First-principles data

RPBE predicts that the Σ3 (77-2)/(1 1 10)[1-10] asymmetric tilt grain boundary in bcc Mo (remark: not checked against measurements) has a work of separation of 4.45 J/m².

PBEsol predicts that the Σ53 (950)[001] symmetric tilt grain boundary in fcc Al (remark: not checked against measurements) has a work of separation of 1.80 J/m².

RPBE gives the junction of two C54 TiSi2(001) slabs with an interlayer of 3.4 carbon atoms per nm² (named from the bottom of the stack upward, close-packed rows mutually parallel, a and c taken as the shortest and longest axes) (remark: the same calculation in r2SCAN missed its lab check; an idealized interface) a work of separation (at the weakest cut) of 2.41 J/m².

r2SCAN gives the (102) boundary between rutile TiO2 grains tilted symmetrically about [010] (remark: not checked against measurements; may depend on the cell's size) a work of separation of 1.84 J/m².